Relaxed structures from a DFT study of As on Se's site at the Se core of the 30° Shockley partial in ZnSe (F-43m)

They can include metastable forms and reference structures, such as a clean host or a free molecule. Learned potentials proposed many of the starting structures, and made any amorphous part.

Carriers that the clean core traps (288 Se and 288 Zn atoms, charge +2), relaxed in r2SCAN:
576
Lattice="21.4935 -19.6491 0.9503 20.2659 19.6491 -1.1305 0 0 16.0278" pbc="T T T"
Se 11.011 9.388 -0.544
Zn 27.237 10.247 -0.516
Se 27.239 12.684 -0.477
Se 15.695 6.124 -0.387
Zn 18.011 6.937 -0.35
Zn 24.955 6.971 -0.409
Se 17.993 9.392 -0.378
Se 24.937 9.413 -0.425
Zn 13.336 10.191 -0.443
Zn 20.308 10.214 -0.374
Se 13.361 12.662 -0.435
Zn 15.691 13.464 -0.36
Zn 22.638 13.497 -0.379
Zn 22.722 3.687 -0.27
Se 22.662 6.132 -0.349
Se 20.324 12.669 -0.348
Se 22.69 15.954 -0.297
Zn 18.08 16.759 -0.26
Se 25.24 -0.425 -0.076
Zn 20.612 0.409 -0.097
Zn 27.487 0.462 -0.098
Se 16.155 -3.693 0.134
Zn 25.426 -2.882 0.114
Se 30.205 -3.626 0.227
Zn 11.574 -2.89 0.25
Se 13.914 -6.964 0.338
Zn 30.187 -6.128 0.32
Zn 9.299 -6.205 0.524
Se 9.311 -3.777 0.576
Zn 32.557 -2.916 0.575
Se 37.239 -3.72 0.666
Zn 4.743 -2.883 0.772
Se 39.703 -0.428 0.822
Zn 9.524 0.369 0.85
Se 4.918 -0.403 0.922
Se 32.771 -0.421 0.861
Zn 37.42 0.414 0.865
Zn 2.586 0.423 0.982
Se 37.588 2.862 1.063
Zn 5.113 3.709 1.172
Zn 33.083 3.788 1.206
Se 9.819 2.79 1.333
Se 33.067 6.204 1.274
Zn 30.741 0.665 1.402
Zn 7.521 6.91 1.39
Se 30.754 3.03 1.454
Zn 12.169 3.585 1.512
Se 12.167 6.065 1.523
Zn 28.41 7.018 1.461
Se 28.405 9.444 1.474
Zn 26.104 13.513 1.542
Se 26.127 6.154 1.59
Zn 14.489 6.901 1.599
Se 14.496 9.369 1.569
Se 21.47 9.399 1.628
Zn 16.819 10.188 1.622
Zn 23.777 10.233 1.585
Se 16.844 12.651 1.643
Se 23.791 12.685 1.616
Se 16.94 2.847 1.715
Se 23.892 2.854 1.742
Zn 19.25 3.67 1.739
Zn 26.157 3.719 1.661
Se 19.183 6.121 1.661
Zn 21.49 6.948 1.652
Zn 19.166 13.475 1.66
Se 19.221 15.934 1.734
Zn 21.541 16.773 1.715
Se 14.856 -0.455 1.881
Se 21.774 -0.422 1.925
Se 28.705 -0.411 1.93
Zn 17.155 0.401 1.882
Zn 24.058 0.411 1.91
Se 24.271 -16.772 2.115
Zn 19.643 -15.945 2.139
Se 19.627 -3.686 2.081
Se 26.638 -3.676 2.139
Zn 14.977 -2.915 2.137
Zn 21.931 -2.873 2.073
Se 19.703 -13.495 2.21
Se 26.664 -13.492 2.227
Zn 22.023 -12.67 2.191
Se 22.042 -10.216 2.207
Zn 17.415 -9.397 2.246
Zn 24.361 -9.404 2.222
Se 17.384 -6.952 2.221
Se 24.354 -6.943 2.183
Zn 19.692 -6.138 2.171
Zn 26.675 -6.149 2.23
Zn 28.961 -2.897 2.187
Zn 15.122 -12.646 2.296
Se 29.022 -10.259 2.313
Se 15.103 -10.212 2.331
Se 31.356 -6.952 2.344
Zn 12.743 -6.146 2.342
Se 12.677 -3.701 2.3
Zn 31.34 -9.437 2.396
Zn 10.461 -9.416 2.482
Se 10.444 -6.986 2.53
Zn 33.692 -6.18 2.513
Se 33.738 -3.7 2.58
Zn 8.262 -2.994 2.632
Zn 36.091 -2.904 2.672
Se 5.899 -3.673 2.754
Zn 40.872 0.419 2.829
Se 8.765 -0.568 2.949
Se 36.24 -0.438 2.852
Zn 33.994 0.458 2.886
Se 1.409 -0.414 2.967
Zn 5.679 0.574 2.992
Zn 36.478 3.713 3.078
Se 6.3 2.877 3.202
Se 34.154 2.884 3.188
Zn 31.91 7.012 3.295
Zn 8.728 3.532 3.391
Se 8.677 6.031 3.404
Zn 29.553 3.82 3.473
Se 29.588 6.228 3.452
Zn 10.992 6.891 3.511
Se 11.005 9.37 3.462
Zn 27.224 10.221 3.491
Se 27.208 12.654 3.538
Se 13.383 2.848 3.616
Se 15.679 6.111 3.62
Zn 24.948 6.959 3.597
Se 17.986 9.38 3.629
Se 24.924 9.399 3.583
Zn 13.33 10.183 3.564
Zn 20.302 10.204 3.633
Se 13.357 12.655 3.57
Zn 15.688 13.461 3.645
Zn 22.63 13.486 3.63
Se 27.331 2.885 3.669
Zn 15.74 3.664 3.691
Zn 22.717 3.679 3.736
Se 22.654 6.124 3.658
Zn 18.003 6.924 3.657
Se 20.316 12.659 3.658
Se 22.675 15.942 3.703
Zn 18.076 16.759 3.744
Zn 13.938 0.531 3.845
Se 20.425 2.848 3.755
Se 10.985 -0.589 3.913
Se 18.295 -0.423 3.913
Se 25.241 -0.427 3.93
Zn 20.592 0.403 3.909
Zn 27.487 0.461 3.909
Se 20.781 -16.778 4.133
Zn 23.108 -15.945 4.119
Se 16.158 -3.699 4.136
Se 23.117 -3.685 4.09
Zn 18.456 -2.873 4.073
Zn 25.428 -2.885 4.121
Se 23.174 -13.492 4.19
Zn 18.564 -12.668 4.221
Zn 25.497 -12.671 4.222
Se 18.568 -10.22 4.244
Se 25.529 -10.212 4.231
Zn 20.883 -9.403 4.211
Se 20.862 -6.949 4.177
Se 27.865 -6.941 4.248
Zn 16.216 -6.151 4.226
Zn 23.175 -6.143 4.179
Se 30.205 -3.627 4.235
Se 16.247 -13.494 4.286
Zn 13.939 -9.4 4.342
Zn 27.858 -9.418 4.297
Se 13.909 -6.961 4.335
Zn 30.188 -6.128 4.327
Zn 11.447 -3.007 4.325
Se 11.626 -10.211 4.473
Zn 9.265 -6.258 4.566
Zn 32.557 -2.916 4.582
Se 9.205 -3.837 4.688
Se 37.236 -3.722 4.671
Zn 4.729 -2.904 4.778
Se 39.701 -0.428 4.818
Se 32.772 -0.421 4.867
Zn 37.418 0.413 4.867
Se 4.83 -0.434 4.972
Zn 2.53 0.426 4.997
Se 37.588 2.861 5.068
Zn 5.101 3.706 5.217
Zn 33.082 3.788 5.212
Se 33.066 6.204 5.281
Zn 30.741 0.665 5.408
Zn 7.512 6.922 5.377
Se 9.897 2.78 5.475
Se 30.753 3.03 5.46
Se 12.183 6.097 5.538
Zn 28.408 7.016 5.47
Se 28.403 9.441 5.483
Zn 12.202 3.636 5.636
Se 26.126 6.151 5.596
Zn 14.505 6.915 5.619
Se 14.5 9.378 5.577
Se 21.459 9.387 5.636
Zn 16.822 10.191 5.63
Zn 23.766 10.216 5.596
Se 16.842 12.652 5.648
Se 23.767 12.663 5.628
Zn 26.077 13.483 5.564
Se 16.925 2.843 5.716
Se 23.891 2.852 5.747
Zn 19.24 3.662 5.744
Zn 26.156 3.717 5.668
Se 19.174 6.113 5.669
Zn 21.482 6.938 5.66
Zn 19.163 13.475 5.667
Se 19.214 15.933 5.739
Zn 21.535 16.772 5.724
Se 14.764 -0.434 5.909
Se 21.771 -0.424 5.922
Se 28.705 -0.411 5.937
Zn 17.097 0.394 5.888
Zn 24.056 0.409 5.913
Zn 10.192 0.36 5.998
Se 24.258 -16.772 6.119
Zn 19.643 -15.945 6.144
Se 19.624 -3.686 6.085
Se 26.639 -3.677 6.147
Zn 14.967 -2.904 6.116
Zn 21.928 -2.875 6.078
Se 19.704 -13.496 6.216
Se 26.659 -13.492 6.223
Zn 22.024 -12.671 6.198
Se 22.043 -10.217 6.214
Zn 24.363 -9.406 6.231
Se 17.384 -6.953 6.226
Se 24.355 -6.944 6.191
Zn 26.676 -6.151 6.24
Zn 19.692 -6.138 6.176
Zn 28.962 -2.897 6.194
Zn 15.121 -12.647 6.3
Se 29.019 -10.252 6.308
Se 15.102 -10.212 6.333
Zn 17.415 -9.398 6.253
Zn 12.742 -6.165 6.348
Se 12.683 -3.721 6.293
Zn 31.341 -9.44 6.402
Se 31.356 -6.954 6.35
Zn 10.46 -9.425 6.499
Zn 33.692 -6.181 6.52
Se 10.446 -6.998 6.553
Se 33.738 -3.701 6.587
Zn 8.113 -2.886 6.72
Zn 36.091 -2.905 6.678
Se 5.816 -3.723 6.779
Zn 40.851 0.42 6.836
Se 36.242 -0.438 6.858
Zn 33.995 0.457 6.892
Se 8.154 -0.468 6.997
Se 1.377 -0.417 6.979
Zn 5.96 0.486 6.988
Zn 36.478 3.713 7.084
Se 6.27 2.908 7.215
Se 34.154 2.883 7.193
Zn 31.911 7.01 7.305
Zn 8.657 3.659 7.406
Se 8.666 6.12 7.403
Zn 29.553 3.819 7.481
Se 29.589 6.227 7.46
Zn 11.002 6.906 7.532
Se 11.009 9.384 7.473
Zn 27.235 10.243 7.5
Se 27.233 12.676 7.547
Se 13.448 2.849 7.645
Se 15.69 6.12 7.633
Zn 24.953 6.966 7.604
Se 17.986 9.385 7.637
Se 24.934 9.406 7.59
Zn 13.334 10.188 7.575
Zn 20.301 10.206 7.642
Se 13.359 12.66 7.579
Zn 22.622 13.489 7.641
Se 27.331 2.885 7.676
Zn 15.762 3.669 7.717
Zn 22.718 3.681 7.741
Se 22.659 6.126 7.664
Zn 18.007 6.932 7.669
Se 20.31 12.659 7.667
Zn 15.689 13.463 7.653
Se 22.655 15.941 7.716
Se 20.426 2.85 7.759
Zn 18.076 16.759 7.752
Se 18.289 -0.42 7.896
Se 25.24 -0.426 7.934
Zn 20.586 0.404 7.901
Zn 27.486 0.461 7.914
Se 11.447 -0.456 7.979
Zn 13.686 0.428 7.977
Se 20.774 -16.777 8.14
Zn 23.102 -15.942 8.131
Se 16.144 -3.687 8.126
Se 23.116 -3.683 8.095
Zn 18.441 -2.869 8.073
Zn 25.426 -2.883 8.127
Se 23.175 -13.488 8.196
Zn 18.564 -12.667 8.227
Zn 25.504 -12.678 8.233
Se 25.53 -10.215 8.239
Zn 20.882 -9.402 8.217
Se 20.861 -6.948 8.183
Zn 16.213 -6.136 8.227
Zn 23.174 -6.141 8.185
Se 30.206 -3.627 8.242
Se 16.247 -13.494 8.291
Se 18.568 -10.219 8.25
Zn 13.942 -9.404 8.347
Zn 27.862 -9.427 8.307
Se 13.914 -6.968 8.337
Se 27.866 -6.947 8.256
Zn 30.188 -6.128 8.334
Zn 11.527 -2.882 8.316
Se 11.629 -10.214 8.485
Zn 9.283 -6.172 8.572
Zn 32.558 -2.916 8.589
Se 9.267 -3.746 8.662
Se 37.235 -3.722 8.679
Zn 4.699 -2.86 8.801
Se 39.695 -0.428 8.831
Se 4.782 -0.408 8.931
Se 32.774 -0.421 8.876
Zn 37.414 0.414 8.877
Zn 2.519 0.439 9.001
Se 37.584 2.862 9.076
Zn 9.397 0.293 9.156
Zn 5.101 3.7 9.23
Zn 33.084 3.785 9.22
Se 33.069 6.2 9.288
Zn 30.743 0.664 9.416
Se 9.814 2.769 9.391
Zn 7.51 6.92 9.414
Se 30.754 3.029 9.468
Se 12.165 6.056 9.546
Zn 28.41 7.021 9.476
Se 28.407 9.447 9.49
Zn 12.17 3.562 9.613
Se 26.129 6.155 9.603
Zn 14.483 6.896 9.626
Se 14.494 9.366 9.585
Se 21.466 9.394 9.642
Zn 16.815 10.186 9.638
Zn 23.772 10.222 9.6
Se 23.772 12.666 9.632
Zn 26.078 13.5 9.563
Se 16.957 2.854 9.73
Zn 26.157 3.72 9.674
Se 19.186 6.124 9.676
Zn 21.491 6.946 9.667
Se 16.839 12.649 9.657
Zn 19.159 13.474 9.676
Se 19.208 15.932 9.75
Zn 21.527 16.775 9.733
Se 23.893 2.855 9.753
Zn 19.257 3.674 9.756
Se 14.882 -0.427 9.939
Se 21.77 -0.42 9.92
Se 28.705 -0.41 9.943
Zn 17.153 0.407 9.905
Zn 24.054 0.411 9.916
Se 24.246 -16.761 10.13
Se 19.62 -3.682 10.085
Zn 14.975 -2.876 10.132
Zn 21.923 -2.87 10.081
Zn 19.639 -15.944 10.151
Se 19.702 -13.494 10.223
Se 26.657 -13.491 10.241
Zn 22.023 -12.669 10.203
Se 22.042 -10.214 10.221
Zn 24.362 -9.403 10.236
Se 17.382 -6.947 10.228
Se 24.354 -6.942 10.197
Zn 19.689 -6.134 10.181
Zn 26.674 -6.148 10.243
Se 26.637 -3.674 10.152
Zn 28.961 -2.896 10.2
Zn 15.124 -12.648 10.308
Se 29.019 -10.25 10.326
Se 15.105 -10.214 10.339
Zn 17.415 -9.393 10.258
Zn 12.75 -6.152 10.347
Se 12.707 -3.727 10.289
Zn 31.339 -9.434 10.412
Se 31.356 -6.949 10.358
Zn 10.458 -9.404 10.501
Zn 33.692 -6.178 10.528
Se 10.448 -6.977 10.55
Se 33.74 -3.699 10.595
Zn 36.093 -2.903 10.687
Zn 8.122 -2.83 10.674
Se 5.825 -3.714 10.773
Zn 40.851 0.421 10.849
Se 36.245 -0.437 10.87
Zn 6.002 0.382 10.926
Zn 33.998 0.458 10.902
Se 1.373 -0.414 10.992
Se 8.207 -0.47 11.052
Zn 36.479 3.715 11.093
Se 6.257 2.85 11.218
Se 34.155 2.884 11.203
Zn 31.911 7.01 11.307
Zn 8.646 3.54 11.392
Se 8.67 6.05 11.415
Zn 29.553 3.82 11.487
Se 29.589 6.228 11.466
Zn 10.986 6.896 11.524
Se 11.005 9.377 11.476
Zn 27.239 10.251 11.506
Se 27.239 12.684 11.547
Se 13.438 2.804 11.631
Se 15.69 6.111 11.634
Zn 24.958 6.972 11.611
Se 17.989 9.386 11.643
Se 24.938 9.412 11.596
Zn 13.33 10.185 11.578
Zn 20.303 10.209 11.647
Se 13.358 12.658 11.585
Zn 22.629 13.494 11.643
Se 27.331 2.887 11.683
Zn 15.735 3.652 11.706
Se 22.665 6.133 11.672
Zn 18.004 6.93 11.671
Se 20.315 12.663 11.673
Zn 15.689 13.463 11.661
Se 22.668 15.946 11.721
Se 11.456 -0.525 11.824
Se 20.44 2.856 11.769
Zn 22.728 3.688 11.75
Zn 18.079 16.761 11.764
Se 18.331 -0.417 11.917
Se 25.238 -0.425 11.94
Zn 13.658 0.335 11.946
Zn 20.614 0.41 11.917
Zn 27.484 0.462 11.92
Se 20.767 -16.775 12.148
Zn 23.093 -15.938 12.133
Se 16.158 -3.69 12.138
Se 23.112 -3.681 12.101
Zn 18.45 -2.866 12.084
Zn 25.423 -2.883 12.134
Se 23.17 -13.483 12.205
Zn 18.565 -12.665 12.236
Zn 25.496 -12.668 12.235
Se 25.527 -10.206 12.246
Zn 20.882 -9.4 12.225
Se 20.859 -6.946 12.19
Zn 16.217 -6.134 12.234
Zn 23.172 -6.139 12.192
Se 30.206 -3.623 12.249
Se 16.248 -13.492 12.301
Se 18.567 -10.216 12.258
Zn 27.856 -9.411 12.311
Se 13.92 -6.972 12.339
Se 27.864 -6.935 12.263
Zn 30.188 -6.124 12.341
Zn 11.569 -2.854 12.33
Zn 13.945 -9.405 12.352
Se 11.631 -10.214 12.481
Zn 9.286 -6.149 12.57
Se 9.282 -3.732 12.637
Zn 32.558 -2.915 12.596
Se 37.238 -3.721 12.688
Zn 4.715 -2.856 12.79
Se 4.803 -0.402 12.941
Se 32.772 -0.42 12.883
Se 39.705 -0.427 12.851
Zn 37.422 0.414 12.89
Zn 2.535 0.438 12.997
Se 37.587 2.862 13.086
Zn 5.092 3.705 13.191
Zn 33.084 3.788 13.227
Se 33.067 6.204 13.295
Zn 30.741 0.665 13.423
Se 9.894 2.779 13.433
Zn 7.504 6.934 13.378
Se 30.754 3.03 13.474
Se 12.186 6.099 13.543
Zn 28.41 7.021 13.483
Se 28.407 9.447 13.496
Zn 12.204 3.628 13.569
Se 26.129 6.156 13.611
Zn 14.506 6.916 13.621
Se 14.503 9.382 13.59
Se 21.47 9.4 13.649
Zn 16.824 10.195 13.642
Zn 23.776 10.23 13.605
Se 23.782 12.678 13.636
Zn 26.092 13.507 13.559
Zn 10.226 0.293 13.673
Se 16.957 2.856 13.728
Zn 26.159 3.721 13.683
Se 19.187 6.128 13.681
Zn 21.493 6.951 13.672
Se 16.847 12.657 13.664
Zn 19.169 13.48 13.681
Zn 21.546 16.777 13.737
Se 23.895 2.856 13.764
Zn 19.258 3.678 13.756
Se 19.224 15.938 13.759
Se 14.908 -0.435 13.938
Se 21.78 -0.419 13.94
Se 28.703 -0.409 13.95
Zn 17.171 0.412 13.905
Zn 24.062 0.413 13.929
Se 24.243 -16.76 14.132
Se 19.622 -3.682 14.1
Zn 14.996 -2.877 14.143
Zn 21.926 -2.871 14.092
Zn 19.642 -15.944 14.162
Se 19.704 -13.494 14.233
Se 26.654 -13.487 14.238
Zn 22.024 -12.67 14.215
Se 22.042 -10.214 14.23
Zn 24.362 -9.403 14.246
Se 17.381 -6.947 14.239
Se 24.353 -6.941 14.205
Zn 19.689 -6.134 14.19
Se 26.636 -3.674 14.16
Zn 28.959 -2.895 14.208
Zn 15.122 -12.644 14.316
Se 29.018 -10.241 14.323
Zn 17.414 -9.393 14.266
Zn 26.674 -6.148 14.254
Se 12.734 -3.751 14.295
Se 15.102 -10.209 14.351
Zn 31.341 -9.434 14.413
Se 31.356 -6.949 14.364
Zn 12.763 -6.175 14.355
Zn 10.462 -9.419 14.498
Se 10.458 -6.993 14.536
Zn 33.693 -6.178 14.534
Se 33.739 -3.699 14.602
Zn 8.165 -2.873 14.657
Zn 36.092 -2.904 14.694
Se 5.85 -3.696 14.772
Se 8.218 -0.433 14.919
Se 36.242 -0.437 14.876
Zn 40.875 0.419 14.865
Zn 5.997 0.489 14.887
Zn 33.995 0.459 14.908
Se 1.41 -0.412 15.008
Zn 36.478 3.715 15.1
Se 6.276 2.909 15.202
Se 34.154 2.885 15.209
Zn 8.661 3.664 15.343
Zn 31.911 7.012 15.316
Se 8.668 6.124 15.403
Zn 29.554 3.82 15.494
Se 29.59 6.228 15.472
Zn 11.003 6.911 15.526
Se 13.455 2.852 15.617
Se 27.332 2.886 15.691
Zn 15.768 3.672 15.708
Se 11.515 -0.497 15.841
Se 20.432 2.854 15.777
Se 18.325 -0.421 15.932
Zn 13.717 0.428 15.879
Zn 23.106 -15.944 16.142
Se 23.115 -3.682 16.11
Zn 18.452 -2.871 16.098
Se 20.779 -16.777 16.158
Se 23.177 -13.49 16.216
Zn 18.563 -12.666 16.243
Zn 25.505 -12.676 16.242
Zn 20.881 -9.401 16.232
Se 20.86 -6.947 16.197
Zn 16.217 -6.141 16.246
Zn 23.173 -6.14 16.2
Se 16.246 -13.492 16.308
Se 18.566 -10.218 16.265
Se 25.53 -10.214 16.255
Zn 27.862 -9.426 16.322
Se 27.866 -6.946 16.271
Zn 13.942 -9.401 16.367
Se 11.628 -10.211 16.491
